Computed values

| Crystal | Case | Theory | Remark | Result |
|---|---|---|---|---|
| bare Cu(111) surface | bis(ethylcyclopentadienyl)ruthenium adsorbed on a full inhibitor layer of 1,3-dimethylimidazol-2-ylidene (bound by IMe → C5H7N2* + ½ H2; 3.4 per nm²), less one molecule per cell,, A = 1.48 nm², P = 10 Pa | transition-state theory on optB88-vdW//r2SCAN+rVV10 | not checked against measurements; with estimated vibrations | log10 of the equilibrium site occupancy (fraction of sites) by the intact molecule at 250 °C, neglecting reactions -5.3 |
| a-HfO2 (6.7 OH/nm²) | tetrakis(ethylmethylamido)hafnium adsorbed on a full inhibitor layer of trimethoxy(propyl)silane (bound by Si(nPr)(OMe)3 + H* → SiC5H13O2* + CH4O; 2.5 per nm²), less one molecule per cell,, A = 1.19 nm², P = 10 Pa | transition-state theory on rev-vdW-DF2//r2SCAN+rVV10 | not checked against measurements; crowded by its periodic images; one patch of a glass that a learned potential made; with estimated vibrations | log10 of the equilibrium site occupancy (fraction of sites) by the intact molecule at 250 °C, neglecting reactions -9.0 |
| bare Mo(110) surface | Mo(CO)6 adsorbed on a full inhibitor layer of acetylacetone (enol) (bound by Hacac → C5H7O2* + ½ H2; 3.3 per nm²), A = 1.54 nm², P = 10 Pa | transition-state theory on optB88-vdW//r2SCAN+rVV10 | not checked against measurements; with estimated vibrations | log10 of the equilibrium site occupancy (fraction of sites) by the intact molecule at 250 °C, neglecting reactions -7.8 |
| bare TiN(100) slab | tricarbonyl(1,3-cyclohexadiene)ruthenium adsorbed on a full inhibitor layer of pyridine (bound by pyridine → C5H4N* + ½ H2; 4.5 per nm²), A = 1.78 nm², P = 10 Pa | transition-state theory on optB88-vdW//r2SCAN+rVV10 | not checked against measurements; its electronic state is in doubt; with estimated vibrations | log10 of the equilibrium site occupancy (fraction of sites) by the intact molecule at 250 °C, neglecting reactions -8.5 |
| bare W(110) | HfI4 adsorbed on a full inhibitor layer of 3-hexyne (bound by hexyne → C6H9* + ½ H2; 3.4 per nm²), 1.48 nm² cell, gas at 10 Pa | transition-state theory on rev-vdW-DF2//r2SCAN+rVV10 | not checked against measurements; with estimated vibrations | log10 of the equilibrium site occupancy (fraction of sites) by the intact molecule at 250 °C, neglecting reactions -9.9 |
| a-Al2O3 (7.2 OH/nm²) | MoO2Cl2 adsorbed on a full inhibitor layer of hexamethyldisilazane (bound by SiMe3(NHSiMe3) + H* → SiC3H9* + SiC3H11N; 2.7 per nm²), less one molecule per cell,, A = 1.11 nm², P = 10 Pa | transition-state theory on ωB97M-V//r2SCAN+rVV10 | not checked against measurements; one patch of a glass that a learned potential made; the slab has a lower form; with estimated vibrations | log10 of the equilibrium site occupancy (fraction of sites) by the intact molecule at 400 °C, neglecting reactions -4.3 |
| a-SiO2 (4.1 OH/nm²) | RuO4 adsorbed on a full inhibitor layer of acetic acid (bound by AcOH + OH* → C2H3O2* + H2O; 3.4 per nm²), less one molecule per cell,, A = 1.45 nm², P = 10 Pa | transition-state theory on optB88-vdW//r2SCAN+rVV10 | not checked against measurements; one patch of a glass that a learned potential made; the slab has a lower form; with estimated vibrations | log10 of the equilibrium site occupancy (fraction of sites) by the intact molecule at 250 °C, neglecting reactions -6.9 |
| bare Ru(0001) surface | tetrakis(dimethylamido)titanium adsorbed on a full inhibitor layer of aniline (bound by aniline → C6H6N* + ½ H2; 1.9 per nm²), A = 1.57 nm², P = 10 Pa | transition-state theory on rev-vdW-DF2//r2SCAN+rVV10 | not checked against measurements; with estimated vibrations | log10 of the equilibrium site occupancy (fraction of sites) by the intact molecule at 250 °C, neglecting reactions -7.9 |
| NH2/NH-terminated amorphous Si3N4 (4.3 NH2/nm², 4.3 NH/nm²) | HfCl4 adsorbed on a full inhibitor layer of hexafluoroacetylacetone (enol) (bound by Hhfac + NH2* → C5HO2F6* + NH3; 1.7 per nm²), A = 1.16 nm², P = 10 Pa | transition-state theory on optB88-vdW//r2SCAN+rVV10 | not checked against measurements; one patch of a glass that a learned potential made; the slab has a lower form; with estimated vibrations | log10 of the equilibrium site occupancy (fraction of sites) by the intact molecule at 250 °C, neglecting reactions -6.6 |
| OH-covered Cu2O(100) (5.6 bridging OH per nm²), a model for native Cu oxide | RuO4 adsorbed, A = 1.43 nm², P = 10 Pa | transition-state theory on r2SCAN+rVV10 | not checked against measurements; an electron probably moves on adsorption | log10 of the equilibrium site occupancy (fraction of sites) by the intact molecule at 250 °C, neglecting reactions 0.0 |
| amorphous TiO2 with 4.1 OH per nm², carrying the product of O-H* + MoO2Cl2 → O-MoO2Cl* + HCl | H2 adsorbed, 1.46 nm² cell, gas at 10 Pa | transition-state theory on r2SCAN+rVV10 | not checked against measurements; one patch of a glass that a learned potential made; the precursor's own reaction is doubtful | log10 of the equilibrium site occupancy (fraction of sites) by the intact molecule at 250 °C, neglecting reactions -7.2 |
| native oxide of Co metal (wurtzite CoO(0001) model, 5.7 bridging OH groups per nm²) | tetrakis(ethylmethylamido)hafnium adsorbed, A = 1.40 nm², P = 10 Pa | transition-state theory on r2SCAN+rVV10 | not checked against measurements; includes a rearrangement of the surface | log10 of the equilibrium site occupancy (fraction of sites) by the intact molecule at 250 °C, neglecting reactions 0.0 |